Compound	Space group	Theory	Result
BaCdP	C2/m	r2SCAN+rVV10 shifted to the HSE06 gap	principal index of refraction at λ = 589 nm with vibration direction 4° from c 3.67; RI at 589 nm (almost normal to the bc plane) 4.27; refractive index for 589 nm light polarised parallel to the b-axis 4.39
C$_{34}$H$_{28}$N$_{4}$	C2/m, no. 12	r2SCAN+rVV10 shifted to the HSE06 gap	refractive index for 589 nm light polarised parallel to the b-axis 1.57; principal index of refraction at λ = 589 nm with vibration direction 5° from c 1.98; RI at 589 nm (almost normal to the bc plane) 2.37
KAuS	Cmcm, no. 63	r2SCAN+rVV10 shifted to the HSE06 gap	refractive index n along [100] at λ = 589 nm 2.06; refractive index for 589 nm light polarised parallel to the b-axis 2.37; n$_{c}$(589 nm) 2.53
RhSF	P2$_{1}$/c, no. 14	r2SCAN shifted to the HSE06 gap	n(589 nm) at 4° from the a axis 3.62; refractive index for 589 nm light polarised parallel to the b-axis 4.30; index of refraction at 589 nm almost perpendicular to the ab-plane 4.59
BaPbBr$_{4}$	P4/mmm, no. 123	r2SCAN shifted to the HSE06 gap + SOC	n(E ⊥ c) at 589 nm 2.17; n$_{c}$(589 nm) 2.15
monoclinic GeKS₃Y	P2₁/m	r2SCAN+rVV10 shifted to the HSE06 gap	principal index of refraction at λ = 589 nm with vibration direction 26° from c 2.36; n(589 nm) at 44° from the a axis 2.59; refractive index for 589 nm light polarised parallel to the b-axis 3.25
triclinic I₆In₂RbTi	P1	r2SCAN+U+rVV10 shifted to the HSE06 gap	n(589 nm) at 32° from the a axis 2.18; principal index of refraction at λ = 589 nm with vibration direction 21° from c 2.34; principal refractive index at 589 nm (31° from b) 2.60
NH$_{4}$HPO$_{3}$F	P$\bar{1}$, no. 2	r2SCAN+rVV10 shifted to the HSE06 gap	n(589 nm) at 55° from the a axis 1.49; principal index of refraction at λ = 589 nm with vibration direction 23° from c 1.51; principal refractive index at 589 nm (42° from b) 1.55
Sr$_{3}$Fe$_{2}$IrO$_{9}$	P$\bar{3}$m1, no. 164	r2SCAN+U shifted to the HSE06 gap	n(E ⊥ c) at 589 nm 2.97; n$_{c}$(589 nm) 3.25
Bi$_{2}$SnS$_{4}$	C2/m, no. 12	r2SCAN+rVV10 shifted to the HSE06 gap	n(589 nm) at 17° from the a axis 4.00; principal index of refraction at λ = 589 nm with vibration direction 42° from c 4.26; refractive index for 589 nm light polarised parallel to the b-axis 4.51
monoclinic PtSe₄V	Cm	r2SCAN+rVV10 shifted to the HSE06 gap	refractive index for 589 nm light polarised parallel to the b-axis 3.74; n(589 nm) at 5° from the a axis 3.60; index of refraction at 589 nm almost perpendicular to the ab-plane 4.57
Ti$_{17}$O$_{24}$N$_{6}$	C2, no. 5	r2SCAN+U shifted to the HSE06 gap	n(589 nm) at 13° from the a axis 2.05; principal index of refraction at λ = 589 nm with vibration direction 34° from c 2.26; refractive index for 589 nm light polarised parallel to the b-axis 2.38